First-principles data

indium telluride (In3Te4) (R-3m, no. 166) / r2SCAN+rVV10 / crystallographic density D_x: 6.55 g/cm3 / formation energy ΔE_cp relative to the most competing phases: 23 meV atom⁻¹ / cohesive energy of the solid: 2.97 eV/atom / density of states at the Fermi level: 0.18 per eV per atom
mercuric fluoride (Pnma, no. 62) / r²SCAN / crystallographic density D_x: 10.19 g/cm3 / formation energy ΔE_cp relative to the most competing phases: 9 meV atom⁻¹ / cohesive energy of the solid: 2.35 eV/atom [expt.: HgF2 (Fm-3m): cohesive energy 2.25 eV per atom (heats of formation)]
lithium tetramolybdate (C2, no. 5) / GGA-PBE / crystallographic density D_x: 1.61 g/cm3 / cohesive energy of the solid: 5.63 eV/atom
Ca6Rh (C2/m) / r2SCAN+rVV10 / crystallographic density D_x: 2.18 g/cm3 / formation energy ΔE_cp relative to the most competing phases: 6 meV atom⁻¹ / cohesive energy of the solid: 2.89 eV/atom
barium diuranate (I41/amd, no. 141) / r²SCAN / crystallographic density D_x: 7.84 g/cm3 / formation energy ΔE_cp relative to the most competing phases: -15 meV atom⁻¹ / cohesive energy of the solid: 6.66 eV/atom
Na3Sc(BO3)2 (P-1, no. 2) / r²SCAN / crystallographic density D_x: 2.90 g/cm3 / formation energy ΔE_cp relative to the most competing phases: 7 meV atom⁻¹ / cohesive energy of the solid: 5.73 eV/atom
La2AlNbO6 (P-1) / r²SCAN / crystallographic density D_x: 6.71 g/cm3 / formation energy ΔE_cp relative to the most competing phases: 132 meV atom⁻¹ / cohesive energy of the solid: 6.78 eV/atom
copper titanium sulfide (Cu4TiS4) (I-42m, no. 121) / r²SCAN / crystallographic density D_x: 4.62 g/cm3 / formation energy ΔE_cp relative to the most competing phases: -51 meV atom⁻¹ / cohesive energy of the solid: 4.29 eV/atom
LiPrAl2 intermetallic (Cmcm, no. 63) / r²SCAN / crystallographic density D_x: 3.91 g/cm3 / density of states at the Fermi level: 0.457 per eV per atom
MnGaSb2O6 (P1, no. 1) / r2SCAN+rVV10 / crystallographic density D_x: 5.23 g/cm3 / formation energy ΔE_cp relative to the most competing phases: 46 meV atom⁻¹ / cohesive energy of the solid: 4.67 eV/atom
calcium rhodium fluoride (CaRhF7) (Imma, no. 74) / r²SCAN / crystallographic density D_x: 2.94 g/cm3 / formation energy ΔE_cp relative to the most competing phases: 25 meV atom⁻¹ / cohesive energy of the solid: 3.94 eV/atom
lithium chromium fluoride (Li2CrF6) (P42/mnm, no. 136) / r2SCAN+U / crystallographic density D_x: 3.26 g/cm3 / formation energy ΔE_cp relative to the most competing phases: -51 meV atom⁻¹
rhenium osmium boride (Re2Os5B4) (R3m, no. 160) / GGA-PBE / crystallographic density D_x: 17.78 g/cm3 / cohesive energy of the solid: 7.70 eV/atom / density of states at the Fermi level: 0.42 per eV per atom
sodium silver osmium oxide (NaAgOs2O6) (P2/c, no. 13) / r²SCAN / crystallographic density D_x: 9.08 g/cm3 / formation energy ΔE_cp relative to the most competing phases: 65 meV atom⁻¹ / cohesive energy of the solid: 4.81 eV/atom
LaPtIn4 intermetallic (Pmma, no. 51) / r²SCAN / crystallographic density D_x: 9.08 g/cm3 / formation energy ΔE_cp relative to the most competing phases: 111 meV atom⁻¹ / cohesive energy of the solid: 3.79 eV/atom / density of states at the Fermi level: 0.53 per eV per atom
nickel zirconium fluoride (NiZrF6) (Fm-3m, no. 225) / r2SCAN+U / crystallographic density D_x: 3.41 g/cm3 / formation energy ΔE_cp relative to the most competing phases: 23 meV atom⁻¹